Simulation summary

| Crystal | System | Method | Remark | Result |
|---|---|---|---|---|
| Si(100)-2×1 surface with one NH2 and one H per dimer and all NH2 groups aligned on one side of the row | reaction N-H* + Zr(NMe2)4 → N-Zr(NMe2)3* + HNMe2 (first ligand exchange), in-plane supercell area of 1.18 nm² | r2SCAN+rVV10 | its k-points omit Γ, so the gap may be too wide | calculated thin-slab band gap with surface states for the starting surface 1.52 eV; calculated thin-slab band gap including surface states at the transition state 1.53 eV; calculated final-state band gap E_g of the thin slab (with surface states, without any gas-phase product) 1.53 eV |
| (0001) face of 4H-SiC with one hydrogen atom bonded to every surface silicon atom | etch step (*C)3SiH + HF(g) + H2O(g) → (*C)3SiF + H2(g) + H2O(g) (HF replacing H, with H2O as the proton's relay), simulation cell of 0.98 nm² | HSE06-D3(BJ)//r2SCAN+rVV10 | on the hexagonally stacked one of this polytype's two terraces | calculated electronic band gap of the thin slab prior to the step, with surface states included 3.44 eV; slab valence band maximum (VBM) including surface states, relative to vacuum, before reaction -6.51 eV; pre-reaction lowest unoccupied energy level of the slab with respect to vacuum -3.07 eV; calculated band gap of the thin slab at the transition state, including surface states 3.40 eV; calculated electronic gap of the thin product slab (surface states included, no gas-phase products present) 3.42 eV; vacuum-aligned highest occupied level of the product slab, free of gaseous products -6.71 eV |